K3AsSe3 [P2_13]
functional: r2SCAN
shear modulus of elasticity: 8 GPa
Young's modulus of elasticity: 20 GPa

Zr4C3N [R-3m]
functional: PBEsol
shear modulus of elasticity: 182 GPa
Young's modulus of elasticity: 436 GPa

FeNbSe3 [P2_1/m]
functional: r2SCAN+rVV10
shear modulus of elasticity: 21 GPa
Young's modulus of elasticity: 53 GPa

Ti3P-type Ta3Si
functional: r2SCAN
shear modulus of elasticity: 96 GPa
Young's modulus of elasticity: 251 GPa

NaGeNbO5 [P21/c]
functional: r2SCAN+rVV10
shear modulus of elasticity: 45 GPa
Young's modulus of elasticity: 115 GPa

columbite-type nickel(II) metavanadate
functional: r2SCAN+U+rVV10
shear modulus of elasticity: 80 GPa
Young's modulus of elasticity: 209 GPa

NdMnIrSi2 [I-4m2]
functional: r2SCAN
shear modulus of elasticity: 91 GPa
Young's modulus of elasticity: 224 GPa

NaNb6Te8 [P-3]
functional: r2SCAN+rVV10
shear modulus of elasticity: 45 GPa
Young's modulus of elasticity: 111 GPa